Computed values

Zn on Hf's site near the interface of amorphous HfO2 on amorphous InGa3Zn2O8, 1.7 Å into the amorphous HfO2 from interface 1, at a site bonded to 6 O; hybrid DFT (HSE06) (remark: one site in one model; a metastable level; not converged with the cell's size; this method missed its lab check; includes rebonding); vertical CTL (-1 → -2) referenced to the VBM of a-InGa3Zn2O8: 3.71 eV; E_relax after vertical transition (-1 → -2): 2.07 eV; configuration-coordinate difference ΔQ between the -1 and -2 charge states: 7.8 amu^½ Å